{"formula": "AuBe", "sg": "P213", "case": "Ga substituting for Au, 1 in 16", "xc": "r2SCAN", "electronic density of states near the Fermi level (within about 0.4 eV) [states/eV per atom]": 0.128}
{"formula": "yttrium scandium indium nitride (YSc2In2N5)", "sg": "Imm2, orthorhombic", "case": "(010) slab, 6.9 Å thick", "xc": "LDA", "surface energy per unit area [J m-2]": 1.15}
{"formula": "lutetium yttrium oxide (LuYO3)", "sg": "P3m1, trigonal", "case": "(11-20) slab, 5.4 Å thick", "xc": "BLYP", "calculated lowest direct bandgap [eV]": 2.695}
{"formula": "WP", "sg": "P63mc", "case": "(10-10) surface, 7.8 Å film", "xc": "WC", "electronic density of states near the Fermi level (within about 0.4 eV) [states/eV per atom]": 0.824}
{"formula": "K-Pb compound KPb2", "sg": "Fd-3m, cubic", "case": "neutral lead self-interstitial, 24-atom simulation cell, K-rich chemical potentials", "xc": "SCAN", "remark": "doubtful: it includes the strain energy of another functional's geometry", "energy of formation [eV]": 1.66}
{"formula": "ordered GaSe0.5S0.5", "sg": "P-6m2, hexagonal", "case": "neutral sulfur antisite on the gallium site (next to 1 Ga and 3 Se), 32 atoms per supercell", "xc": "r²SCAN+D3(BJ)", "mean outward displacement of first-shell atoms from the defect site [Å]": 0.197, "maximum host-atom displacement Δr_max [Å]": 0.775}
{"formula": "cadmium indium selenide (CdIn2Se4)", "sg": "I-42m, tetragonal", "case": "(101) slab, 15.9 Å thick", "xc": "optB86b-vdW", "electron affinity χ [eV]": 5.09}
{"formula": "W3GeSi5", "sg": "Imm2", "xc": "PET-MAD-S 1.6 (machine-learned potential)", "E_f [eV per atom]": -0.22}
{"formula": "lead ruthenium tin oxide (Pb2RuSnO6)", "sg": "I4/m, tetragonal", "xc": "MACE-MPA-0 (machine-learned potential)", "E_f [eV per atom]": -1.28}
{"formula": "CoNiAl2", "sg": "Pmma", "case": "(100) surface, 6.1 Å film", "xc": "PBEsol", "mean nearest-neighbor separation [Å]": 2.414, "distance between the top and bottom atomic planes of the slab [Å]": 4.320, "minimum atomic pair distance r_min [Å]": 2.374}
{"formula": "galena (PbS)", "sg": "Fm-3m, cubic", "xc": "LDA", "remark": "doubtful", "polycrystalline longitudinal elastic wave velocity vl [km/s]": 3.765, "S-wave velocity of the polycrystalline material [km/s]": 2.125, "Debye temperature from elastic constants [K]": 242.5, "measured": "longitudinal speed of sound 3450 m/s (300 K, ultrasonic pulse-echo), transverse speed of sound 1910 m/s (NaCl type), Debye temperature 225 K (cubic NaCl, calorimetric, 3-D Debye fit to heat capacity, 50 K to room temperature)"}
{"formula": "ordered Hf0.25Zr0.75O2", "sg": "Pmm2, orthorhombic", "case": "neutral missing oxygen atom (site 6 of 6), 24 atoms per supercell", "xc": "HSE06@PBE", "calculated widest band gap in the vicinity of the Fermi level [eV]": 3.470, "calculated energy of the lowest unoccupied state relative to the highest occupied state [eV]": 1.966}